tetragonal HfSiO4 (hafnium(IV) silicate) (No. 141), Ge_Hf, charge +1, spin 1/2, about C1 symmetry, nucleus: Ge with 6 O at 1.89 to 2.01 Å, part of the defect, 2.91 Å from the atom with the most spin / hybrid DFT (HSE06) / Voronoi atomic spin population ρ: -0.002 electrons / net p-electron spin within the atom's projector augmented-wave sphere: -0.001 electrons
cubic C (carbon) (No. 227), Pd_C, charge -2, spin 1, about C3v symmetry, nucleus: Pd with 12 C at 1.88 to 2.56 Å, part of the defect and with the most spin / DD-PBE0 on HSE06 geometries / Voronoi atomic spin population ρ: 0.624 electrons
zinc-blende GaP (F-43m), Te on P's site next to a vacancy of P, charge +1, spin 1/2, about C1 symmetry, nucleus: Ga with 2 P at 2.41 to 2.43 Å, 1 Ga at 2.70 Å and 1 Te at 2.89 Å, 3.46 Å from the atom with the most spin / r²SCAN on HSE06 geometries (remark: this charge is never the stable one) / Voronoi atomic spin population ρ: 0.056 electrons
β-gallium sesquioxide, Ti_Ga-Li_Ga complex, charge 0, spin 1/2, on the Ga site with 4 O at a mean 1.84 Å and the Ga site with 6 O at a mean 2.00 Å, about C1 symmetry, nucleus: Ga with 6 O at 1.92 to 2.08 Å, 2.01 Å from the atom with the most spin / DD-PBE0 on HSE06 geometries / Voronoi atomic spin population ρ: -0.006 electrons
monoclinic hafnium(IV) oxide, Ta_Hf-Mg_Hf complex, charge -2, spin 1/2, about C1 symmetry, nucleus: Ta with 7 O at 1.98 to 2.25 Å, part of the defect and with the most spin / PBEsol on HSE06 geometries / Voronoi atomic spin population ρ: 0.534 electrons
4H-carborundum (No. 186), Sc_Si-O_C complex, 4H polytype, charge 0, spin 1/2, on the hexagonal site of C and the quasi-cubic site of Si, about C1 symmetry, nucleus: Si with 4 C at 1.87 to 1.89 Å, 2.92 Å from the atom with the most spin / r²SCAN on HSE06 geometries / Voronoi atomic spin population ρ: 0.029 electrons
hexagonal lanthanum sesquioxide (No. 164), Cr_La, charge 0, spin 3/2, about Cs symmetry, nucleus: Cr with 4 O at 1.86 to 1.94 Å, part of the defect and with the most spin / r²SCAN on HSE06 geometries / Voronoi atomic spin population ρ: 2.729 electrons
GaAs (gallium monoarsenide), V_As-B_Ga complex, charge 0, spin 1/2, about Cs symmetry, nucleus: Ga with 3 As at 2.50 to 2.62 Å and 1 Ga at 2.86 Å, 4.15 Å from the atom with the most spin, mean of 2 alike / r²SCAN on HSE06 geometries (remark: this charge is never the stable one) / Voronoi atomic spin population ρ: 0.010 electrons
wurtzite AlN (P63mc), W on Al's site, charge 0, spin 3/2, about Cs symmetry, nucleus: W with 4 N at 2.00 to 2.18 Å, part of the defect and with the most spin / hybrid DFT (HSE06) (remark: the ground state is unsure) / Voronoi atomic spin population ρ: 1.961 electrons / integrated s spin density inside the atomic PAW sphere: 0.173 electrons / net p-electron spin within the atom's projector augmented-wave sphere: 0.012 electrons / d-projected spin magnetization within the atom's PAW sphere: 1.661 electrons / Nf↑ − Nf↓ in the atom's PAW sphere: 0.002 electrons
Si (elemental silicon), Co_i-In_Si complex, charge 0, spin 1, about C3v symmetry, nucleus: Si with 4 Si at 2.34 to 2.37 Å, 4.53 Å from the atom with the most spin, mean of 6 alike / DD-PBE0 on HSE06 geometries / Voronoi atomic spin population ρ: 0.012 electrons
Ge (germanium), F_i-V_Ge complex, at the measured lattice, charge 0, spin 1/2, about Cs symmetry, nucleus: Ge with 4 Ge at 2.45 Å, 6.15 Å from the atom with the most spin / DD-PBE0 on HSE06 geometries (remark: sensitive to the k-mesh) / Voronoi atomic spin population ρ: 0.025 electrons
ordered Hf0.5Zr0.5O2 (No. 7), Y_Zr-F_O complex, polar orthorhombic phase, Hf and Zr in alternate (001) planes, charge -1, spin 1/2, on the O site with 1 Hf and 2 Zr at a mean 2.11 Å, about C1 symmetry, nucleus: Zr with 6 O at 2.11 to 2.40 Å and 1 F at 2.19 Å, with the most spin / DD-PBE0 on HSE06 geometries (remark: this charge is never the stable one) / Voronoi atomic spin population ρ: 0.457 electrons